{"compound": "YHf4Ir5", "space_group": "P4/mmm, #123", "method": "r²SCAN", "reflectance dip wavelength [nm]": 460, "reflectance at the dip minimum [%]": 35}
{"compound": "Lu4AsS3", "space_group": "I4/mmm, #139", "method": "r²SCAN", "interband imaginary permittivity ε″ at 0.5 eV": 17, "interband imaginary permittivity ε″ at 0.75 eV": 4.2, "interband imaginary permittivity ε″ at 1 eV": 1.9, "interband imaginary permittivity ε″ at 1.25 eV": 1.2, "interband imaginary permittivity ε″ at 1.5 eV": 1.2, "interband imaginary permittivity ε″ at 2 eV": 1.2}
{"compound": "ScIr3B4", "space_group": "P63/m", "method": "r²SCAN", "interband imaginary permittivity ε″ at 0.5 eV": 28, "interband imaginary permittivity ε″ at 0.75 eV": 22, "interband imaginary permittivity ε″ at 1 eV": 14, "interband imaginary permittivity ε″ at 1.25 eV": 12, "interband imaginary permittivity ε″ at 1.5 eV": 13, "interband imaginary permittivity ε″ at 2 eV": 23}
{"compound": "Mg4Ag", "space_group": "I4/m, #87", "method": "r²SCAN", "4d orbital population per Ag atom (occupied states)": 9.9, "Ag 4d-band center vs. E_F (occupied states) [eV]": -5.64}
{"compound": "CaS2", "space_group": "I4/mcm, #140", "method": "r²SCAN", "mean atomic volume [Å^3/atom]": 21.0}
{"compound": "PdAuO2", "space_group": "P63/mmc", "method": "r²SCAN", "formation energy [eV atom⁻¹]": -0.31}
{"compound": "Ce6IrBr10", "space_group": "P-1, #2", "method": "r2SCAN+U", "calculated direct gap E_g^dir [eV]": 0.39, "calculated electronic band gap E_g with SOC included [eV]": 0.34}
{"compound": "Pt2NiGe", "space_group": "Fmmm, #69", "method": "r²SCAN", "average Bader charge of Pt [e]": -0.47, "average Bader charge of Ni [e]": 0.24, "average Bader charge of Ge [e]": 0.71}
{"compound": "Ca4PdAu3", "space_group": "Pmm2, #25", "method": "r²SCAN", "main component V_zz of the EFG tensor at Pd [×10²¹ V/m²]": -4.45, "quadrupole asymmetry parameter for palladium": 0.63, "magnitude of e²qQ/h at the Pd site [MHz]": 71.0, "highest-frequency Pd NQR line [MHz]": 20.0}
{"compound": "RbCuF3", "space_group": "I4/mcm, #140", "method": "r²SCAN", "electron effective mass m* [m_0]": 3.40}
{"compound": "RbLiPuBr5", "space_group": "C2/c, #15", "method": "r2SCAN+U", "main component V_zz of the EFG tensor at Rb [×10²¹ V/m²]": 4.20, "quadrupole asymmetry parameter for rubidium": 0.22, "magnitude of e²qQ/h at the Rb site [MHz]": 13.6, "highest-frequency Rb NQR line [MHz]": 6.83, "main component V_zz of the EFG tensor at Li [×10²¹ V/m²]": 0.024, "quadrupole asymmetry parameter for lithium": 0.95}
{"compound": "GdTbO2S", "space_group": "P3m1", "method": "r²SCAN", "net magnetic moment excluding Tb 4f moments [μB per formula unit]": 0.00}